At the r2SCAN meta-GGA level, the sodium vanadium oxide Na2VO3 (Cmc21) shows a formation energy of -2.35 eV/atom.

According to revPBE, the titanium carbide TiC (P63/mmc) (remark: doubtful: it includes the strain energy of another functional's geometry) has a formation energy of -0.65 eV/atom. In the lab, TiC (NaCl type, Fm-3m) shows a formation enthalpy of -185 kJ/mol (298 K).

At the vdW-DF-C09 level, BiVO4 (P-4m2) (remark: doubtful: it includes the strain energy of another functional's geometry) shows a formation energy of -1.68 eV/atom.

At the RPBE level, the yttrium scandium aluminum nitride Y6ScAlN8 (C2/m) (remark: doubtful: it includes the strain energy of another functional's geometry) shows a formation energy of -1.39 eV/atom.

According to r2SCAN meta-GGA, cubic perovskite SrNbO3 (Pm-3m) has a formation energy of -3.14 eV/atom.

At the DFT-LDA level, the zirconium molybdenum nitride ZrMoN2 (C2/m) (remark: doubtful: it includes the strain energy of another functional's geometry) shows a formation energy of -1.52 eV/atom.

At the PW91 level, Zn2SeTe (P-4m2) shows a formation energy of -0.58 eV/atom.

At the DFT (PBE) level, HfCr2N3 (I4/mmm) (remark: doubtful: it includes the strain energy of another functional's geometry) shows a formation energy of -1.05 eV/atom.

According to PBE+D3(BJ), TiPtSe2Te2 (Pm) has a formation energy of -0.59 eV/atom.

At the MACE-MPA-0 (machine-learned potential) level, the titanium tungsten carbide TiWC (P3m1) shows a formation energy of -0.49 eV/atom.

According to PET-OMat-S (machine-learned potential), Al2Sc2InN5 (C2/m) has a formation energy of -1.13 eV/atom.

According to MACE-MPA-0 (machine-learned potential), WMoS2Se2 (P-6m2) (remark: doubtful: it includes the strain energy of another functional's geometry) has a formation energy of -0.71 eV/atom.

At the DFT (PBEsol) level, the gold bismuth zirconium oxide AuBiZr2O6 (P4/mmm) shows a formation energy of -2.12 eV/atom.

At the DFT (PBE) level, the copper indium aluminum oxide Cu3In2AlO6 (C2/m) shows a formation energy of -1.40 eV/atom.

At the DFT (PBEsol) level, the hafnium tin oxide HfSn3O6 (P4/mmm) shows a formation energy of -1.95 eV/atom.

According to DFT-LDA, Ag3CuCl2Br2 (R-3m) has a formation energy of -0.58 eV/atom.

According to DFT (PBE), BaZn2Ga2 (P4/nmm) has a formation energy of -0.33 eV/atom.

At the SevenNet-0+D3(BJ) (machine-learned potential) level, Cd2Zr2P3Cl3 (C2/m) shows a formation energy of -0.84 eV/atom.

According to PET-MAD-S 1.6+D3(BJ) (machine-learned potential), the lithium bismuth sulfide Li3BiS3 (R3c) has a formation energy of -1.18 eV/atom.

According to SevenNet-0 (machine-learned potential), EuGe2-type CaSi2 (P-3m1) has a formation energy of -0.39 eV/atom. When CaSi2 (C12, R-3m) is measured, the formation enthalpy is -151 kJ/mol (298 K).

At the DFT (PBEsol) level, PdNiAg2 intermetallic (Pmmm) (magnetic ordering: ferromagnetic) (remark: doubtful: it includes the strain energy of another functional's geometry) shows a formation energy of 0.16 eV/atom.

According to DFT (PBEsol), Zr4Mo2ON (P-3m1) (remark: doubtful: it includes the strain energy of another functional's geometry) has a formation energy of -1.02 eV/atom.

According to SCAN, PtIr3GeSi3 (Pm) (remark: doubtful: it includes the strain energy of another functional's geometry) has a formation energy of -0.74 eV/atom.

According to DFT (PBE), the lead iron tin oxide PbFe2SnO6 (R3) has a formation energy of -1.27 eV/atom.